Crystal	Space group	Case	Method	Longest distance from Rh to its first shell of neighbours [Å]	Strain normal to the (010) plane [%]
RhSn<sub>2</sub>	#64	biaxial ε<sub>∥</sub> = +1%, (010) plane	r²SCAN	2.932	-0.778